Simulation summary

Formula; Case; Functional; Remark; Average cation–Cl bond length for surface Cl coordinated to 1 cation [Å]; Average Bader charge of surface Cl bonded to 1 cation [e]; Average metal–chlorine bond distance for surface Cl bonded to 2 cations [Å]; Average Bader charge of 2-fold coordinated surface Cl [e]; Average metal–oxygen bond distance for surface O bonded to 2 cations [Å]; Average Bader charge of 2-fold coordinated surface O [e]
a free-standing (110) film of 4 cation layers cut from rutile (P42/mnm) GeO2; 2×1 cell, with 1 × (O replaced by 2 Cl) on each face per 36 Å² cell; r2SCAN+rVV10; not checked against measurements; 2.17; -0.54; 2.33; -0.50; 1.78; -1.20